Simulation summary

## YbH2O2Cl (P21/m), (010) surface, 7.0 Å film
DFT (r2SCAN) results
remark: doubtful: the average over energy may be far from the value at the Fermi level itself, and can even change the other way
electronic DOS in a window of about ±0.2 eV centered on the Fermi energy: 1.953 states/eV per atom

## TiSnO4 (I41md)
PET-MAD-S 1.6+D3(BJ) (machine-learned potential) results
alloy formation enthalpy from the P42/mnm parent compounds SnO₂ and TiO₂: 38.21 meV/atom

## tetragonal Pd₂Zr (No. 139), neutral palladium antisite on the zirconium site (Pd_Zr), palladium-rich, 27 atoms/cell
DFT (r2SCAN) results
remark: doubtful: it includes the strain energy of another functional's geometry
ΔEf: -1.0 eV

## hexagonal vanadium diboride
PBEsol+DMFT results
long-time d-shell moment in the paramagnet (maximum over sites): 0.157 μB
max. instantaneous d moment: 1.761 μB

## monoclinic Mo₂WTaSe₈ (No. 8), bismuth atom occupying a molybdenum lattice site (Bi_Mo) (site 1 of 2), 1 in every 4 substituted
DFT (r2SCAN) results
electronic DOS in a window of about ±0.4 eV centered on the Fermi energy: 0.422 states/eV per atom

## rhombohedral ordered AlAs₀.₅Sb₀.₅ (No. 166)
DFT-PBEsol results
bulk modulus B0: 77 GPa

## monoclinic In₅Pt (No. 11), (100) slab, 4.2 Å thick layer
r2SCAN+SOC results
remark: doubtful: it includes the strain energy of another functional's geometry
surface energy σ: 0.6 J m⁻²

## VNiGa (P63/mmc), (11-20) surface, 6.2 Å film
DFT-PBEsol results
surface energy σ: 2.0 J m⁻²

## triclinic Al₃Cu₂Ni₃ (No. 2)
r2SCAN-L results
electronic DOS in a window of about ±0.4 eV centered on the Fermi energy: 0.443 states/eV per atom

## tetragonal In₄Cu₁₅ (No. 123), palladium atom occupying a copper lattice site (Pd_Cu) (site 4 of 6), with 6.67% palladium
DFT-PBEsol results
electronic DOS in a window of about ±0.4 eV centered on the Fermi energy: 0.300 states/eV per atom

## rhombohedral GaCo₃N (No. 166), phosphorus atom occupying a nitrogen lattice site (P_N), 1 in every 7 substituted
DFT (r2SCAN) results
electronic DOS in a window of about ±0.4 eV centered on the Fermi energy: 0.536 states/eV per atom
near-EF spin polarization: -36.70 %
total spin magnetic moment of the cell: 20.27 μB
maximum site-projected spin moment: 1.249 μB

## monoclinic SnPb₄Se₂Te₃ (No. 12), (010) slab, 6.7 Å thick layer
DFT (r2SCAN) results
remark: doubtful
E_vac − EF: 4.2 eV

## Ge2Bi2STe4 (R3m), neutral Te vacancy (next to 3 Ge), 36-atom cell, from the pure elements
r2SCAN+rVV10 results
ΔEf: 2.7 eV

## tetragonal Bi₃Mg₄Cs (No. 123)
HISS results
theoretical largest energy gap near the Fermi level: 1.328 eV
theoretical energy gap between occupied and unoccupied states: 1.328 eV

## ordered Hg₀.₅Zn₀.₅S, film, in (110) orientation,, slab thickness of about 8 Å, indexed in the ordered cell, S atoms nearest the surface replaced with Te
DFT (r2SCAN) results
VBM depth below vacuum: 5.5 eV

## Au6AgSn5 (Pm), neutral Sn vacancy (site 1 of 5), 24-atom cell
DFT (r2SCAN) results
average outward displacement of the defect's nearest neighbors: 0.009 angstrom
maximum displacement of a host atom from its unrelaxed position: 0.205 angstrom

## rhombohedral Ni₄Pt₂Co (No. 160)
r2SCAN+rVV10 results
remark: doubtful: it includes the strain energy of another functional's geometry
formation energy per atom: 0.0 eV/atom

## rhombohedral Zn₂Cu₇Ca₃ (No. 166)
DFT (r2SCAN) results
formation energy per atom: -0.1 eV/atom

## triclinic Al₂In₅P₇ (No. 1)
hybrid DFT (HSE06) results
theoretical largest energy gap near the Fermi level: 2.031 eV
theoretical energy gap between occupied and unoccupied states: 2.031 eV

## LaPbO (P4/nmm)
DFT-PBEsol results
V/N: 23 Å³/atom

## trigonal La₃GeS₂ (No. 164)
r2SCAN+SOC results
electronic DOS in a window of about ±0.2 eV centered on the Fermi energy: 0.393 states/eV per atom

## orthorhombic CuAu₃La₂ (No. 25), cadmium atom occupying a gold lattice site (Cd_Au) (next to 3 Au), 1 in every 12 substituted
HSEsol results
electronic DOS in a window of about ±0.4 eV centered on the Fermi energy: 0.577 states/eV per atom

## Zn2HfO4 (C2/m)
DFT-PBEsol results
conduction-band effective mass: 0.34 mₑ

## monoclinic AlAgSe₂O₈ (No. 12), sulfur atom occupying a selenium lattice site (S_Se), 1 in every 8 substituted
rMS-RPBEl results
remark: doubtful: it includes the strain energy of another functional's geometry
substitution energy E_sub: -3.1 eV